Simulation summary

Task: estimate the r2SCAN-D4//ωB97X-D3(BJ) result for the gas-phase dissociative ionization e⁻ + Rh(acac)(cod) → Rh(cod) + acac⁺ (rearranged) + 2 e⁻ (acac: acetylacetonato, cod: 1,5-cyclooctadiene) (remark: not checked against measurements).
Answer: thermodynamic threshold (T = 0 K) 12.84 eV

Q: What does CCSD(T)//ωB97X-D3(BJ) give for the gas-phase dissociative ionization e⁻ + GaF(OH)2 → Ga(OH)2 + F⁺ + 2 e⁻ (remark: not checked against measurements)?
A: The thermodynamic threshold (T = 0 K) is 22.77 eV.

Q: What does ωB97M-V//ωB97X-D3(BJ) give for the gas-phase dissociative electron attachment e⁻ + GaMe3(OH2) → GaMe3⁻ + H2O (remark: not checked against measurements)?
A: The thermodynamic threshold (T = 0 K) is 0.58 eV.

Task: estimate the CCSD(T)//ωB97X-D3(BJ) result for the gas-phase dipolar dissociation e⁻ + W(CO)$_2$(NO) → W(CO)(NO)⁻ + CO⁺ + e⁻ (remark: not checked against measurements; some of this molecule's thresholds have a large triples correction).
Answer: thermodynamic threshold (T = 0 K) 13.76 eV

Task: estimate the ωB97M-V//ωB97X-D3(BJ) result for the gas-phase dissociative ionization e⁻ + AlH(iBu) → AlH + iBu⁺ (rearranged) + 2 e⁻ (remark: not checked against measurements).
Answer: thermodynamic threshold (T = 0 K) 8.01 eV

Q: What does r2SCAN-D4//ωB97X-D3(BJ) give for As(CF$_3$)⁻ formation through loss of neutral CF$_3$ in DEA to gaseous As(CF$_3$)$_2$ (remark: not checked against measurements)?
A: The thermodynamic threshold (T = 0 K) is 0.64 eV.

Task: estimate the CCSD(T)//ωB97X-D3(BJ) result for the gas-phase dissociative electron attachment e⁻ + InMe(OiPr) → In(OiPr) + CH3⁻ (remark: not checked against measurements).
Answer: thermodynamic threshold (T = 0 K) 0.54 eV

Q: What does B2GP-PLYP-D3(BJ)//ωB97X-D3(BJ) give for the reaction AuCl$_2$(g) + e⁻ → AuCl(g) + Cl⁻(g) (remark: not checked against measurements)?
A: The thermodynamic threshold (T = 0 K) is -1.06 eV.